Simulation summary

We ran r²SCAN molecular dynamics on the recoil ejection of F from the surface of AlN(0001), with three F for every four top Al atoms (kick along the outward normal to the F atom, which has 2 F-Al bonds to the surface and lies 0.49 Å below the highest atom, 1.00 nm² cell at 0 K) (remark: not checked against measurements) and found that its estimated outward translational energy of the desorbed F atom after a recoil of 8.445 eV is 0.59 eV and its estimated outward translational energy of the desorbed F atom after a recoil of 10.3 eV is 2.42 eV.
We ran r²SCAN molecular dynamics on the recoil ejection of F from the surface of initially bare Al(111), then modified (added F: 29.0 per nm²) (kick along the outward normal to the F atom, which has 2 F-Al bonds to the surface and is outermost, 0.83 nm² cell at 0 K) (remark: not checked against measurements) and found that its estimated outward translational energy of the desorbed F atom after a recoil of 11.44 eV is 1.68 eV.
When the recoil ejection of F from the surface of reconstructed, initially unterminated m-HfO2(001) with 2 F substituting for each O (0.9 per nm²) (primary knock-on atom F in the topmost position, 2 F–Hf bonds to the slab, directed along the normal toward vacuum, 1.06 nm² cell, 0 K) is calculated with r²SCAN molecular dynamics (remark: not checked against measurements), the estimated outward translational energy of the desorbed F atom after a recoil of 10.63 eV is 2.49 eV.